First-principles data

According to r2SCAN meta-GGA, CSnV2 MAX phase (10-12) (P6_3/mmc, hexagonal) has a work function Φ of 3.86 eV.
At the r2SCAN's bands fitted to HSE06's (with spin-orbit coupling) level, CuIn5Te8 (P-42m, tetragonal) shows a bandgap of the input band structure (HSE06 with SOC) of 0.88 eV.
At the HSE06 hybrid DFT level, MnO12V4 (C2, monoclinic) (remark: without scattering by spins) shows a κ_L along a at 300 K (HSE06, BTE) of 1.72 W/(m K), a κ_L along b at 300 K (BTE, HSE06) of 1.52 W/(m K), a c-axis lattice thermal conductivity at 300 K from the Boltzmann transport equation with HSE06 of 2.19 W/(m K), an average isotopically pure lattice thermal conductivity at 300 K (BTE, HSE06) of 1.76 W/(m K) and a κ_L along the highest-κ_L direction (BTE, HSE06, 300 K) of 2.21 W/(m K).
At the r2SCAN meta-GGA level, Ga4Sb2SeSn (I-42m, tetragonal) shows a r2SCAN phonon thermal conductivity in the a direction at 300 K from Boltzmann transport theory of 10.34 W/(m K), a κ_L along b at 300 K (r2SCAN, phonon BTE) of 10.34 W/(m K), a lattice thermal conductivity κ_L in the c direction at 300 K from the phonon BTE with the r2SCAN functional of 8.67 W/(m K), a phonon mean free path at 50% cumulative lattice thermal conductivity at 300 K (BTE, r2SCAN) of 129.8 nm, an average lattice thermal conductivity κ_L at 300 K without isotope scattering (Boltzmann transport equation, r2SCAN) of 9.95 W/(m K) and a 4ph scattering rate Γ_4ph normalised by the total rate for heat-carrying modes at 300 K (BTE with r2SCAN force constants) of 11.7 %.
At the G0W0@r2SCAN level, chalcopyrite lithium indium selenide shows a hole Fermi-surface complexity factor from one-shot GW of 1.0, a minimum directional hole effective mass (G₀W₀) of 0.83 m_e, a maximum directional hole effective mass (G₀W₀) of 0.93 m_e, an assured Fermi surface complexity factor for holes from G0W0 of 1.0 and an assured G0W0 hole DOS effective mass of 0.92 m_e.
According to AMSET without the carriers' screening of phonons (r2SCAN's bands fitted to HSE06's, with spin-orbit coupling), ordered MgTe0.8S0.2 (I-4m2, tetragonal) has a Fröhlich scattering fraction for electrons in the impurity-free crystal at 900 K of 97 %, a ratio of the maximum n-type power factor along the best axis to the worst-axis power factor at the same carrier concentration (AMSET, 900 K) of 220.0, a peak n-type thermoelectric power factor S²σ at 900 K along the most favorable axis, from AMSET of 4.1 μW/(cm K²), an electron conductivity σ_n at 900 K (10¹⁹ electrons/cm³, AMSET) of 30 S/cm and an electron mobility at n = 10¹⁹ cm⁻³ and 900 K (AMSET) of 19 cm² V⁻¹ s⁻¹.
At the r2SCAN meta-GGA level, Cu3GeSe4 (I-42m, tetragonal) shows a current spin polarization P (majority minus minority) of 0.00 %, a lowest Drude plasma frequency in any crystal direction of 2.94 eV, a largest principal plasma frequency of 3.01 eV, a resistivity scaling figure of merit ρ_0 × λ of 22.3 10⁻¹⁶ Ω m², a resistivity–mean free path product along the most favorable axis of 21.6 10⁻¹⁶ Ω m² and a ρ_0λ along the worst transport axis of 23.7 10⁻¹⁶ Ω m².
At the strained cells' levels (r2SCAN, without spin-orbit coupling) level, ordered Cd0.2Zn0.8Se0.8S0.2 (Imm2, orthorhombic) shows a deformation potential constant E_1 for electrons of 5.8 eV.